- monoclinic C22H27Cl2NPb in C2, monoclinic: r2SCAN+rVV10 second-order elastic constant C$_{44}$ 4.9 GPa, second-order elastic constant C$_{55}$ 4.2 GPa, second-order elastic constant C$_{66}$ 5.5 GPa, second-order elastic constant C$_{15}$ 2.3 GPa, second-order elastic constant C$_{25}$ -0.9 GPa, second-order elastic constant C$_{35}$ -0.5 GPa
- CsSb2F11 in P21/c: r2SCAN second-order elastic constant C$_{11}$ 22.9 GPa, second-order elastic constant C$_{12}$ 7.8 GPa, second-order elastic constant C$_{13}$ 6.4 GPa, second-order elastic constant C$_{22}$ 20.4 GPa, second-order elastic constant C$_{23}$ 2.2 GPa, second-order elastic constant C$_{33}$ 18.3 GPa
- intermetallic Sr$_2$NiRuGa$_6$ in C2/m, No. 12: r2SCAN second-order elastic constant C$_{46}$ -27.0 GPa
- intermetallic BaMg$_3$Ag in P2$_1$/m, No. 11: r2SCAN second-order elastic constant C$_{11}$ 52.6 GPa, second-order elastic constant C$_{12}$ 18.8 GPa, second-order elastic constant C$_{13}$ 22.0 GPa, second-order elastic constant C$_{22}$ 40.5 GPa, second-order elastic constant C$_{23}$ 23.4 GPa, second-order elastic constant C$_{33}$ 59.4 GPa